Tl2LaCsI6 (R3) / MS1 / hole mass (harmonic mean over directions): 0.982 m_e
CaMnSe2O8 (C2/m) / DFT (r2SCAN) (remark: doubtful) / hole mass (harmonic mean over directions): 3.956 m_e
Tl2CaBr4 (C2/m) / TASK / hole mass (harmonic mean over directions): 1.179 m_e
K2LuInO4 (P2/m) / DFT (r2SCAN) (remark: doubtful) / hole mass (harmonic mean over directions): 1.689 m_e